Calculations on interstitial H in non-crystalline Sn-Zn oxide of metal ratio Sn:Zn = 1:2 (EF − E_CBM = 0, Δμ = 0 with respect to ½H₂) with HISS (remark: a learned potential made the glass; the activation energy is too high, to judge by measurements on In-Ga-Zn oxides) yield a sample-to-sample σ of the lowest-site formation energy plus long-range migration barrier, q = +1 of 0.17 eV.
Calculations on an O vacancy in amorphous Ga2O3 (Fermi level at the conduction band minimum, against ½O2) with HISS (remark: a learned potential made the glass; not checked against measurements) yield a sample-to-sample σ of the lowest-site formation energy plus long-range migration barrier, q = +2 of 0.34 eV.
Calculations on hydrogen interstitial defect in amorphous In-Ga-Zn oxide of metal composition In:Ga:Zn = 1:3:2 (EF − E_CBM = 0, Δμ = 0 with respect to ½H₂) with HISS (remark: a learned potential made the glass; the activation energy is too high, to judge by measurements) yield a sample-to-sample σ of the lowest-site formation energy plus long-range migration barrier, q = +1 of 0.04 eV.
With HISS, we obtain for interstitial H in non-crystalline In-W oxide of metal ratio In:W = 5:1 (EF − E_CBM = 0, Δμ = 0 with respect to ½H₂) (remark: a learned potential made the glass; the activation energy is too high, to judge by measurements on In-Ga-Zn oxides) a sample-to-sample σ of the lowest-site formation energy plus long-range migration barrier, q = +1 of 0.15 eV.